Computed values

crystal	symmetry	theory	result
GdScO3	R-3	DFT (r2SCAN)	quadrupole coupling size (Sc) 8.30 MHz; highest NQR line (Sc) 1.78 MHz; field gradient Vzz (O) 0.84 ×10²¹ V/m²; field gradient's asymmetry (O) 0.98; quadrupole coupling size (O) 0.519 MHz; highest NQR line (O) 0.138 MHz
MgPd4Pt4	I4/mmm	DFT (r2SCAN)	quadrupole coupling size (Pd) 22.2 MHz; highest NQR line (Pd) 6.34 MHz
monoclinic rubidium bismuth molybdate	P21/c	DFT (r2SCAN)	quadrupole coupling size (Bi) 90.2 MHz; highest NQR line (Bi) 13.8 MHz
tetragonal Al1 In2 Zr1	P4/mmm	DFT (r2SCAN)	quadrupole coupling size (In) 177 MHz; highest NQR line (In) 29.5 MHz; field gradient Vzz (Al) 2.82 ×10²¹ V/m²; field gradient's asymmetry (Al) 0.00; quadrupole coupling size (Al) 10.0 MHz; highest NQR line (Al) 3.00 MHz
LaHfIn6	P4/mmm	DFT (r2SCAN)	quadrupole coupling size (Hf) 818 MHz; highest NQR line (Hf) 175 MHz
hexagonal Ge1 Na1 Nd3 S7	P63	DFT (r2SCAN)	quadrupole coupling size (Ge) 11.9 MHz; highest NQR line (Ge) 1.98 MHz
MnGaAlSe4	I-4	r²SCAN+rVV10	quadrupole coupling size (Ga) 2.21 MHz; highest NQR line (Ga) 1.11 MHz; field gradient Vzz (Al) 0.35 ×10²¹ V/m²; field gradient's asymmetry (Al) 0.00; quadrupole coupling size (Al) 1.23 MHz; highest NQR line (Al) 0.370 MHz
hexagonal Al1 La3 Mg1 Se7	P63	r²SCAN+rVV10	quadrupole coupling size (Mg) 0.197 MHz; highest NQR line (Mg) 0.059 MHz; field gradient Vzz (Al) -0.078 ×10²¹ V/m²; field gradient's asymmetry (Al) 0.00; quadrupole coupling size (Al) 0.276 MHz; highest NQR line (Al) 0.083 MHz
triclinic Br8 Cu2 K1 Tc1	P-1	r²SCAN+U+rVV10	quadrupole coupling size (Cu) 29.6 MHz; highest NQR line (Cu) 16.2 MHz; field gradient Vzz (Tc) -6.85 ×10²¹ V/m²; field gradient's asymmetry (Tc) 0.53; quadrupole coupling size (Tc) 21.4 MHz; highest NQR line (Tc) 3.48 MHz
ZrAu3Al2	P63/mmc	DFT (r2SCAN)	quadrupole coupling size (Al) 6.33 MHz; highest NQR line (Al) 1.90 MHz
monoclinic Br6 Ga1 Rb2 Tl3	C2/m	r²SCAN+rVV10	quadrupole coupling size (Ga) 5.45 MHz; highest NQR line (Ga) 2.75 MHz
monoclinic As1 O3 Rb3 S1	P21/m	DFT (r2SCAN)	quadrupole coupling size (S) 29.8 MHz; highest NQR line (S) 14.9 MHz
orthorhombic Co1 Mo1 P2	Pnma	DFT (r2SCAN)	quadrupole coupling size (Co) 15.9 MHz; highest NQR line (Co) 3.33 MHz
triclinic C14H18Cl2CrN2	P-1	r²SCAN+rVV10	quadrupole coupling size (Cr) 19.8 MHz; highest NQR line (Cr) 10.1 MHz; field gradient Vzz (Cl) 8.59 ×10²¹ V/m²; field gradient's asymmetry (Cl) 0.40; quadrupole coupling size (Cl) 17.0 MHz; highest NQR line (Cl) 8.71 MHz
monoclinic In2 Li2 S1 Se3	C2	r²SCAN+rVV10	quadrupole coupling size (In) 10.5 MHz; highest NQR line (In) 1.68 MHz; field gradient Vzz (S) -9.97 ×10²¹ V/m²; field gradient's asymmetry (S) 0.78; quadrupole coupling size (S) 16.7 MHz; highest NQR line (S) 9.18 MHz
TiRu4Sn3	I4/mmm	DFT (r2SCAN)	quadrupole coupling size (Ru) 10.6 MHz; highest NQR line (Ru) 3.14 MHz
orthorhombic Ga2 Ge1 S4	Cccm	DFT (r2SCAN)	quadrupole coupling size (Ga) 15.4 MHz; highest NQR line (Ga) 8.12 MHz
orthorhombic F3 O2 Rb2 V1	Pnma	DFT (r2SCAN)	quadrupole coupling size (O) 2.41 MHz; highest NQR line (O) 0.643 MHz
monoclinic Co1 Hf1 Sc1	C2/m	DFT (r2SCAN)	quadrupole coupling size (Hf) 665 MHz; highest NQR line (Hf) 141 MHz; field gradient Vzz (Co) -4.82 ×10²¹ V/m²; field gradient's asymmetry (Co) 0.75; quadrupole coupling size (Co) 49.0 MHz; highest NQR line (Co) 9.87 MHz
tetragonal La1 Mg3 Sc2	P4/mmm	DFT (r2SCAN)	quadrupole coupling size (Sc) 3.75 MHz; highest NQR line (Sc) 0.805 MHz
triclinic C7H8BBrO3	P-1	r²SCAN+rVV10	quadrupole coupling size (Br) 541 MHz; highest NQR line (Br) 271 MHz
Mn3Ga2Al	Cmmm	DFT (r2SCAN)	quadrupole coupling size (Al) 4.54 MHz; highest NQR line (Al) 1.36 MHz
hexagonal As2 Ti1 Zr6	P-62m	DFT (r2SCAN)	quadrupole coupling size (As) 15.4 MHz; highest NQR line (As) 7.69 MHz
tetragonal Ga1 Ge1 Rh2 Y1	I4mm	DFT (r2SCAN)	quadrupole coupling size (Ga) 7.53 MHz; highest NQR line (Ga) 3.76 MHz; field gradient Vzz (Ge) 2.84 ×10²¹ V/m²; field gradient's asymmetry (Ge) 0.00; quadrupole coupling size (Ge) 13.4 MHz; highest NQR line (Ge) 2.24 MHz
monoclinic S6 Sr1 Ta2	C2/m	r²SCAN+rVV10	quadrupole coupling size (Ta) 850 MHz; highest NQR line (Ta) 177 MHz
monoclinic Pu2 Rb2 S6 Ti1	C2/m	r²SCAN+rVV10	quadrupole coupling size (Ti) 5.75 MHz; highest NQR line (Ti) 1.17 MHz
trigonal Ca1 O6 Os1 Sc1	P-31c	DFT (r2SCAN)	quadrupole coupling size (Sc) 8.13 MHz; highest NQR line (Sc) 1.74 MHz; field gradient Vzz (O) 3.25 ×10²¹ V/m²; field gradient's asymmetry (O) 0.72; quadrupole coupling size (O) 2.01 MHz; highest NQR line (O) 0.558 MHz
tetragonal La2 O1 Sc2 Sn2	I4/mmm	DFT (r2SCAN)	quadrupole coupling size (Sc) 7.75 MHz; highest NQR line (Sc) 1.63 MHz; field gradient Vzz (Sn) 0.78 ×10²¹ V/m²; field gradient's asymmetry (Sn) 0.00; field gradient Vzz (O) 0.84 ×10²¹ V/m²; field gradient's asymmetry (O) 0.00
trigonal Br9 Mn2 Na1 Tl3	P-3m1	r²SCAN+U+rVV10	quadrupole coupling size (Mn) 2.71 MHz; highest NQR line (Mn) 0.813 MHz
tetragonal Ag1 Ge1 Li1 S4 Sr1	I-4	DFT (r2SCAN)	quadrupole coupling size (Ge) 5.02 MHz; highest NQR line (Ge) 0.836 MHz; field gradient Vzz (S) 13.2 ×10²¹ V/m²; field gradient's asymmetry (S) 0.21; quadrupole coupling size (S) 22.1 MHz; highest NQR line (S) 11.1 MHz
monoclinic Ge1 Sc1 Te3	P21/m	r²SCAN+rVV10	quadrupole coupling size (Ge) 16.1 MHz; highest NQR line (Ge) 2.64 MHz
triclinic C7H9NO6S	P-1	r²SCAN+rVV10	quadrupole coupling size (S) 8.03 MHz; highest NQR line (S) 4.09 MHz